{"formula": "LaCr6S8", "sg": "R-3, No. 148", "case": "Cl_{S} (3-fold site), 1 out of 16", "xc": "DFT-PBEsol", "substitution energy [eV]": 0.04}
{"formula": "Ga6SbAs5", "sg": "P31m", "case": "Cd substituting for Ga (site 2 of 3), 1 in 18", "xc": "DFT (LDA)", "remark": "doubtful: it includes the strain energy of another functional's geometry", "substitution energy [eV]": 0.80}